Simulation summary

According to HSE06 hybrid DFT, SrAg₂SnS₄ in I222, No. 23 has a ΔE_f of -0.82 eV atom⁻¹. According to r2SCAN meta-GGA, InTiF₅ in Imm2, No. 44 (remark: doubtful: it includes the strain energy of another functional's geometry) has a ΔE_f of -3.13 eV atom⁻¹. At the r2SCAN meta-GGA level, Ti₃Ni₂Pt₂Bi₄ in C2, No. 5 shows a ΔE_f of -0.45 eV atom⁻¹. According to r2SCAN meta-GGA, CsFeS₂O₈ in P3̄, No. 147 (remark: not the ground state) has a ΔE_f of -1.71 eV atom⁻¹. According to optB88-vdW, Pd8AgZn2 in Immm (remark: doubtful: it includes the strain energy of another functional's geometry) has a ΔE_f of -0.16 eV atom⁻¹. According to GGA-PBEsol, RuAl₃ in P4₂/mnm, No. 136 has a ΔE_f of -0.44 eV atom⁻¹. At the r²SCAN+D3(BJ) level, ordered Zr₀.₅Hf₀.₅S₁.₅Te₀.₅ in Cm, No. 8 shows a ΔE_f of -1.65 eV atom⁻¹. According to GGA-PBEsol, PdAl₄Si in R3̄m, No. 166 has a ΔE_f of -0.31 eV atom⁻¹. At the HSE06 hybrid DFT level, Hf₂Co₃Si₄ in P2₁/c, No. 14 (remark: doubtful: it includes the strain energy of another functional's geometry) shows a ΔE_f of -0.62 eV atom⁻¹. At the HSE06 hybrid DFT level, NiAuBi₃ in P2₁/m, No. 11 shows a ΔE_f of -0.04 eV atom⁻¹. According to r²SCAN+D3(BJ), SrSeO3 in P21/m (remark: doubtful: it includes the strain energy of another functional's geometry) has a ΔE_f of -2.13 eV atom⁻¹. As measured, SrSeO3 (phase not stated) has a formation enthalpy of -1051.8 kJ/mol, or -2.1803 eV/atom (298.15 K, reaction calorimetry). According to HSE06 hybrid DFT, SrCaMgPSb in Cmc2₁, No. 36 has a ΔE_f of -1.11 eV atom⁻¹. According to DFT-LDA, Ti3MnCr4 in Im-3m (remark: doubtful: it includes the strain energy of another functional's geometry) has a ΔE_f of 0.04 eV atom⁻¹. According to rMS-RPBEl, Nb₄CoAs in P4/mcc, No. 124 (remark: doubtful: it includes the strain energy of another functional's geometry) has a ΔE_f of -0.35 eV atom⁻¹. At the HSE06 hybrid DFT level, SnCd₂HgS₄ in I4̄, No. 82 shows a ΔE_f of -0.42 eV atom⁻¹. At the r2SCAN meta-GGA level, Nb₂CSe₂ in P3̄m1, No. 164 (remark: doubtful: it includes the strain energy of another functional's geometry) shows a ΔE_f of -0.93 eV atom⁻¹.